Within DFT-PBEsol, trigonal Cd1 Mg2 Te6 Zn3 [No. 156] is found to have an effective mass of electrons of 0.11 m₀.

tetragonal Bi2 O2 Se1 [No. 139] ((100) in-plane biaxial strain of +1%) was studied in PET-OMat-S (machine-learned potential) (remark: without LO-TO splitting), where its highest phonon wavenumber at q = 0 (without LO–TO splitting) equals 410 cm⁻¹.

Within DFT-PBEsol, tetragonal Ag2 Au1 [No. 139] ((001) in-plane biaxial strain of +2%) (remark: without LO-TO splitting) is found to have a highest phonon wavenumber at q = 0 (without LO–TO splitting) of 162 cm⁻¹.

Within rVV10, trigonal Se2 Ta1 Te2 Zr1 [No. 156] is found to have a formation energy per atom of -0.75 eV/atom.